With CCSD(T)//ωB97X-D3(BJ), we obtain for the gas-phase dissociation BH(NHMe)2 → B(NHMe)2 + H (remark: not checked against measurements) a bond strength (BDE, 0 K) of 4.59 eV.
With r2SCAN on r2SCAN+rVV10 geometries, we obtain for a C atom (bonded to 3 H and Ga, and to Al of the surface) of intact adsorbed GaMe3 on clean (0001)-oriented α-Al2O3 surface (areal coverage of 0.73 per square nanometer) (remark: at best metastable, as a reacted form is lower) a C Bader charge (ground state) of -0.74 e, a Bader charge on C in the core-hole state, including the charge of the hole of -1.38 e and a change in adsorbate Bader electron population from the ground state to the core-hole state (overestimates electron transfer) of 0.16.
Calculations on an MFM capacitor of tetragonal (P4mm) BaTiO3 (001) with its Co-terminated CoAl(001) top and bottom electrodes shorted (single-domain TiO2-terminated slab, 17 cation layers thick, CsCl-type CoAl constrained to the slab's in-plane lattice, abrupt contacts, polarization directed away from the contact where layer numbering starts) with r2SCAN+rVV10 (remark: not checked against measurements) yield a DOS(E_F) of cation plane 1 of 0.17 per eV per cation, a DOS(E_F) of cation plane 2 of 0.0085 per eV per cation, a DOS(E_F) of cation plane 3 of 0.013 per eV per cation, a DOS(E_F) of cation plane 4 of 0.00020 per eV per cation, a DOS(E_F) of cation plane 5 of 0.0011 per eV per cation and a DOS(E_F) of cation plane 6 of 1.5e-05 per eV per cation.
Calculations on a (110)-oriented surface of AlCu (C2/m) (outer planes as cut: Cu/Cu/Cu/Al at depths of 0.0/0.4/0.8/1.0 Å, axes: 12.1 × 4.1 × 6.9 Å) with rev-vdW-DF2 (remark: not checked against measurements) yield an E_vac − E_F of 4.6 eV.
Calculations on a Sn substitutional on Ga next to interstitial O in ZnGaInO4 (P2/m) (Ga and Zn ordered in rows, charge 0, spin 1/2, about C1 symmetry, nucleus: Zn with 5 O at 1.94 to 2.14 Å, 2.14 Å from the atom with the most spin, mean of 2 alike) with r2SCAN on HSE06 geometries (remark: this charge is never the stable one; the sign means little, as η is near 1) yield an eQV_zz/h (⁶⁷Zn) of -17.2 MHz.
Calculations on the gas-phase reaction SnMe2Cl2 → SnMe2Cl + Cl with ωB97M-V//PBE0-D3(BJ) yield a DH_298 (bond dissociation enthalpy) of 396.3 kJ mol⁻¹, a Gibbs energy change on reaction at 298 K and 1 bar of 354 kJ mol⁻¹, a Gibbs energy change on reaction at 500 K and 1 bar of 325 kJ mol⁻¹ and a Gibbs energy change on reaction at 700 K and 1 bar of 296 kJ mol⁻¹.
With r2SCAN+rVV10, we obtain for the reaction O-Sn(NMe2)3* → O-SnH(NMe2)2* + MeN=CH2 (β-hydride elimination; following O-H* + Sn(NMe2)4 → O-Sn(NMe2)3* + HNMe2; the grafted Sn is bonded to one O of the surface) on hydroxylated α-cristobalite SiO2(101) with 4.9 single silanols per nm² (1.63 nm² surface cell) (remark: not checked against measurements; other bonds change too) a net reaction energy to the desorbed, separated products of 1.44 eV, an E_rxn, adsorbed final state, no desorption of 0.47 eV and a desorption energy E_des (gaseous product) of 0.97 eV.
Calculations on ion-pair production in the gas phase (e + C2F3I → C2F3⁺ + I⁻ + e) (parent molecule: trifluoroiodoethylene) with PBE0-D3(BJ)//ωB97X-D3(BJ) (remark: not checked against measurements; a ground state's spin is unsure) yield a 0 K thermochemical threshold energy of 9.73 eV.